Mg3CdF8 (space group P2/m), v_{Mg}[0] defect (site 2 of 2), calculated in a cell of 24 atoms by DFT-PBE -> total magnetization of the cell 1.996 μB, highest spin magnetic moment among all atomic sites 0.371 μB
Li2NbAsO6 (space group R3), Mo_{Nb} defect, 1 out of 4 by HSE06@PBE (remark: doubtful) -> total magnetization of the cell 1 μB
CdTiCl6, Nb_{Ti} defect in a sheet, 1 out of 4 by DFT-PBE -> total magnetization of the cell 1 μB, highest spin magnetic moment among all atomic sites 0.555 μB
zhangpeishanite (BaFCl), Te_{Cl} defect, 1 out of 8 by DFT-r2SCAN -> total magnetization of the cell 1.002 μB, highest spin magnetic moment among all atomic sites 0.455 μB